DFT results

Task: estimate the r²SCAN result for a (10-12)-oriented As2Be2Ca surface (space group P-3m1) (terminated by As over Be).
Answer: outward shift δz of outer As atoms with respect to mid-slab 0.01 Å

Task: estimate the r2SCAN with HSE06 band edges result for a lanthanum-for-calcium substitution in dolomite calcium magnesium carbonate (space group R-3).
Answer: number of singly occupied orbitals in the +1 charge state 0.00, number of singly occupied orbitals in the 0 charge state 1 and number of singly occupied orbitals in the -1 charge state 0.00

Q: What does r²SCAN give for a (010)-oriented CaO12Sn4Sr3 surface (space group Pm) (terminated by 2 O over 2 Sn and, on the other side, terminated by Sr2O2 over 2 O)?
A: The average surface energy of the two slab faces is 1.33 J/m², the offset of the empty surface band minimum below the bulk CBM is 0.95 eV and the azimuthally averaged mean surface stress (tensile > 0) is 2.2 N/m.

Task: estimate the HSE result for a (100)-oriented Nb9O25V surface (space group I-4) (terminated by a half layer of O over NbO2, from the bulk band edges).
Answer: electron affinity χ 4.8 eV

Q: What does r²SCAN give for a complex of a hydrogen interstitial defect and a lithium-for-zinc substitution in wurtzite zinc oxide (remark: Li_Zn probably holds its hole too weakly here)?
A: The binding energy of the complex (Li_Zn[−1] + H_i[+1] ⇌ (Li_Zn–H_i)[0], > 0 is attractive) is 1.07 eV.

Q: What does r2SCAN+U give for a random alloy of Ba2V0.25Fe0.75O4 (space group P21/c)?
A: The mean first-shell distance R for V–O pairs is 1.71 Å and the mean first-shell distance R for Fe–O pairs is 1.82 Å.

Task: estimate the r²SCAN result for a (-322)-oriented CrMn2O5 surface (space group P-1) (terminated by CrMn2O5 over CrMn2O5).
Answer: local magnetic moment of the topmost Mn atoms 3.11 μB

Task: estimate the r2SCAN with HSE06 band edges result for a zirconium-for-lanthanum substitution in La3O3Sb (space group C2/m) (4i site at (0.13, 0, 0.9)) (remark: further charges may be stable).
Answer: number of singly occupied orbitals in the +1 charge state 0.00, number of singly occupied orbitals in the 0 charge state 1 and number of singly occupied orbitals in the -3 charge state 2

Q: What does r²SCAN give for a (103)-oriented stannite copper manganese tin selenide surface (terminated by Cu over Se and Sn, from the bulk band edges)?
A: The electron affinity χ is 5.1 eV.

Task: estimate the r²SCAN result for a (011)-oriented GeO6Te2 surface (space group P21/c) (terminated by O over Te and O).
Answer: position of filled surface states above the valence band edge 0.26 eV, offset of the empty surface band minimum below the bulk CBM 0.18 eV and direction-averaged surface stress (tensile positive) 0.8 N/m

Task: estimate the HSE result for Si on Hf's site next to interstitial Li in monoclinic HfO2 (space group P21/c) (remark: some electrons of Si_Hf(-2) may be the host's own; some electrons of Li_i(-1) may be the host's own).
Answer: binding energy of the complex (Fermi level at the conduction band minimum, > 0 is attractive) 1.13 eV

Q: What does HSE give for the (11-1) surface of Cu2HgSiTe3Se (space group Cm) (ending in half a plane of Hg over Te, from the bulk band edges)?
A: The ionisation energy is 4.8 eV.

Q: What does HSE give for a (001)-oriented Al2Cu2STe3 surface (space group C2) (terminated by Te over Al, from the bulk band edges)?
A: The electron affinity χ is 3.6 eV.

Q: What does r2SCAN+U give for the (102) surface of Ca2FeO3Cl (space group P4/nmm) (ending in half a plane of Cl over O, Fe, Ca, O, O, Cl, Ca, Ca, half a plane of Cl and O)?
A: The position of filled surface states above the valence band edge is 0.22 eV, the offset of the empty surface band minimum below the bulk CBM is 0.13 eV and the direction-averaged surface stress (tensile positive) is 1.0 N/m.

Task: estimate the HSE result for C on O's site next to S on O's site in alpha-quartz SiO2 (space group P3221) (remark: C_O–S_O(-1) has rearranged away from the named sites).
Answer: binding energy of the complex (C_O[−1] + S_O[0] ⇌ (C_O–S_O)[−1], > 0 is attractive) 0.93 eV

Task: estimate the r2SCAN with HSE06 band edges result for interstitial Ge in LiCa7Ge3H3 (space group Pnma).
Answer: number of singly occupied orbitals in the +2 charge state 0.00, number of singly occupied orbitals in the +1 charge state 1 and number of singly occupied orbitals in the -2 charge state 0.00

Q: What does r²SCAN give for a (001)-oriented Al2Ni4Y3 surface (space group C2/m) (terminated by Y over Ni)?
A: The direction-averaged surface stress (tensile positive) is 1.0 N/m.

Q: What does r2SCAN+rVV10 with HSE06 band edges give for a lanthanum vacancy in Bi2La4S9 (space group Pnma) (4c (0.32, 0.25, 0.27)) (remark: further charges may be stable)?
A: The ε(+3/+1) − E_v is 0.41 eV, the E_c − ε(+3/+1) is 1.29 eV, the ε(−1/−3) − E_v is 0.72 eV and the E_c − ε(−1/−3) is 0.98 eV.

Q: What does r2SCAN+rVV10 with HSE06 band edges give for a selenium vacancy in Rb2SSb2Se3 (space group P1) (at (0.93, 0.46, 0.93), Wyckoff 1a) (remark: further charges may be stable)?
A: The emission FWHM at room temperature for electron capture in charge state +1 is 0.45 eV.

Task: estimate the HSE result for carbon at a substitutional site in diamond-cubic germanium (space group Fd-3m).
Answer: net spin moment at charge 0 0 μB

Task: estimate the r2SCAN with HSE06 band edges result for a neodymium vacancy in huntite-type neodymium gallium borate (remark: further charges may be stable; 4f levels left out).
Answer: ε(−2/−3) − E_v 2.15 eV and E_c − ε(−2/−3) 4.50 eV

Task: estimate the HSE result for a (010)-oriented CaO2Zn surface (space group Pna21) (terminated by O over CaZn, O, O and CaZnO, from the bulk band edges).
Answer: ionisation energy 5.7 eV

Task: estimate the r2SCAN+rVV10 result for Sc(IO3)3 (scandium iodate) (space group R-3).
Answer: energy above hull (E_hull) 0.0 meV/atom, atomisation energy per atom 3.70 eV per atom, crystal density 4.99 g/cm^3 and formation enthalpy with spin-orbit coupling -1.050 eV per atom

Q: What does r2SCAN+rVV10 with HSE06 band edges give for Se vacancy in AgCuGa2Te2Se2 (space group C2) (in the growth that favours it most)?
A: The defect formation energy at mid-gap is 1.48 eV.

Task: estimate the r2SCAN with HSE06 band edges result for a hydrogen interstitial defect in As4CdGa4Se (space group R3m).
Answer: ε(+1/−1) − E_v 0.86 eV and E_c − ε(+1/−1) 0.25 eV

Q: What does r²SCAN give for a (110)-oriented Cu7O12Y surface (space group Im-3) (terminated by 2 O over O, from the bulk band edges)?
A: The electron affinity χ is 6.4 eV.

Q: What does r2SCAN with HSE06 band edges give for a chromium-for-scandium substitution in GeO6SbSc (space group P42nm) (remark: further charges may be stable; Its formation energy is below zero at every Fermi level, so either the crystal takes up this defect in bulk, or a competing phase that would limit it isn't listed)?
A: The number of singly occupied orbitals in the +2 charge state is 1, the number of singly occupied orbitals in the +1 charge state is 2 and the number of singly occupied orbitals in the 0 charge state is 3.

Task: estimate the r²SCAN result for a (10-1)-oriented alpha-hafnium oxide phosphate surface (terminated by HfO3 over O).
Answer: calculated E_g(surface) 5.28 eV

Task: estimate the r2SCAN with HSE06 band edges result for a chromium-for-antimony substitution in kyawthuite (bismuth antimonate) (growth conditions most conducive to defect formation).
Answer: defect formation energy at the valence band maximum (q = +2) -0.40 eV, defect formation energy at the valence band maximum (q = +1) 0.45 eV, defect formation energy at the valence band maximum (q = 0) 1.86 eV, defect formation energy at the valence band maximum (q = -1) 3.64 eV and defect formation energy at the valence band maximum (q = -2) 6.03 eV

Q: What does r²SCAN give for a (101)-oriented GeNiPd surface (space group P4/nmm) (terminated by Pd over Ni)?
A: The outward shift δz of outer Pd atoms with respect to mid-slab is -0.42 Å.

Q: What does HSE give for a (101)-oriented AsOYZn surface (space group P4/nmm) (terminated by Y over ZnO, from the bulk band edges)?
A: The ionisation energy is 3.3 eV.

Task: estimate the r²SCAN result for a Schottky pair in KBr (potassium bromide) (rock-salt).
Answer: energy of formation as dissociated, fully charged defects 2.22 eV